Simulation summary

## amorphous In-Ga-Zn oxide (In:Ga:Zn = 1:3:6), Ga atom (bonded to 4 O; 2.81 Å from the defect) at an O vacancy holding one H (charge -1; as H on metal; the missing O was bonded to 1 Ga and 3 Zn; nearest metals Zn at 1.5 Å, Ga at 1.7 Å, Zn at 2.0 Å, Zn at 2.3 Å and Ga at 3.5 Å)
LAK on r2SCAN geometries results
remark: such values missed their lab check; a learned potential made the glass; metals trap two of the electrons, and in HSE06 such forms are almost never as stable as charge +1
⁷¹Ga quadrupolar coupling constant C_Q: 13.2 MHz